Computed values

compound, space group, functional, remark, orientationally averaged effective hole mass (harmonic average) [mₑ]
ordered ScIn0.5Ga0.5Al2O6, "P1, No. 1", PBE, doubtful, 5.691